Computed values

amorphous InGaZnO4 of low density (4.75 g/cm³), O atom (bonded to 2 In, 1 Ga and 1 Zn at 1.92 to 2.44 Å), defect-free, quenched sample 5; HSE06 on r²SCAN geometries (remark: such values missed their lab check; a learned potential made the glass); ¹⁷O quadrupole coupling C_Q (eQV_zz/h) -2.67 MHz